First-principles data

Crystal & Space group & System & Functional & Remark & Result \\
\hline
SiO$_2$ with an underlying Si$_3$N$_4$ layer & - & N atom (bonded to 3 Si at 1.70 to 1.82 Å; 5.8 Å into the amorphous Si3N4 from the interface) in a stack & r²SCAN ΔSCF on HSE06 geometries & atoms' shifts narrowly missed their lab check; one small model of the interface & core-level N 1s binding-energy shift (relative to the mean line inside the amorphous Si3N4) 0.35 eV \\
InGaZnO$_4$ in the amorphous state & - & nearest metal to an H on metal at an O vacancy holding one H (charge +1) & r²SCAN & such values missed their lab check; a learned potential made the glass; some sites aren't minima in HSE06; some sites include a lasting rearrangement of the glass & size of the quadrupole coupling C_Q of ⁶⁷Zn (mean over 17 sites where that is Zn) 21.5 MHz; size of the quadrupole coupling C_Q of ⁶⁷Zn (lowest of 17 sites where that is Zn) 7.8 MHz; size of the quadrupole coupling C_Q of ⁶⁷Zn (highest of 17 sites where that is Zn) 53.9 MHz; scatter (1σ) of the size of the quadrupole coupling C_Q of ⁶⁷Zn (over 17 sites where that is Zn) 9.8 MHz; size of the quadrupole coupling C_Q of ⁶⁷Zn (mean over the 12 sites where it's bonded to 3 O and 1 H) 20.8 MHz; size of the quadrupole coupling C_Q of ⁶⁷Zn (mean over the 4 sites where it's bonded to 4 O and 1 H) 15.7 MHz \\
amorphous HfO$_2$ surface bearing 6.7 OH groups per nm² & - & reaction [C4H4N]* + Hf(NMe2)4 → NMe2* + [C4H4N]Hf(NMe2)3 (Hf(NMe2)4 = tetrakis(dimethylamido)hafnium) at a full inhibitor layer of pyrrole (bound by pyrrole + OH* → C4H4N* + H2O; 3.3 per nm²), 1.19 nm² surface unit cell & optB88-vdW//r²SCAN+rVV10 & not checked against measurements; from a constrained structure, not a true saddle; one patch of a glass that a learned potential made; the constraint may raise the top & transition-state energy (relative to the separated reactants) 0.18 eV; activation barrier (from the adsorbed state) 1.43 eV \\
first transition state in the aqueous cleavage of the Si-Si bond of Si(OH)3-SiH3 (a cluster model of silicon) by NH3 & - & 3 further explicit waters, etchant at 1 mol/L, associative path; at this point: Si-N forms & ωB97M-V/SMD//B3LYP-D4 & - & Si-Si Wiberg bond order (bond to the leaving group) 0.90; intrinsic atomic orbital charge on the central Si 1.51 e; intrinsic atomic orbital charge on the leaving Si 0.30 e; Si-N Wiberg bond order (forming bond) 0.20 \\
TiAl3 & I4/mmm & cleavage on the (110) plane, D022 structure, cut between atomic planes 1.35 Å apart, with Al outermost on one side and Ti and Al on the other & PBEsol on rescaled r²SCAN geometries & not checked against measurements; may be of another magnetic state & rigid work of separation (both faces together, unrelaxed) 4.14 J/m²; peak traction (in rigid separation, estimated at r2SCAN's peak opening) 25.0 GPa \\
rutile stannic oxide & - & substitutional Ti on the Sn site (TiSn), ground-state configuration in each charge state & r²SCAN & not checked against measurements & relaxation volume (charge 0) -4.9 Å³; slope of the formation energy with tensile biaxial strain in the (001) plane (charge 0) 51 meV/%; slope of the formation energy with tensile strain under uniaxial stress along [100] (charge 0) 10 meV/% \\
gaseous SiI(OMe) & - & name: iodo(methoxo)silicon & ωB97M-V//ωB97X-D3(BJ) & - & Si 3p share of the extra electron's orbital in the relaxed anion 86 %; I 5p share of the extra electron's orbital in the relaxed anion 6 %; O 2p share of the extra electron's orbital in the relaxed anion 4 %; root-mean-square radius of the extra electron's orbital in the relaxed anion 2.1 Å \\
monoclinic zirconium oxide & - & Al–vacancy defect pair (AlZr–VO), charge -1, on the O site with 4 Zr at 2.15 to 2.27 Å, atom: O with 1 Al at 1.99 Å and 3 Zr at 2.16 to 2.56 Å, 2.0 Å from the defect & r²SCAN & the vacancy's electrons may be shared out unevenly & Bader charge of O (ground state) -1.47 e; change in the Bader charge of O (from the perfect crystal) -0.11 e \\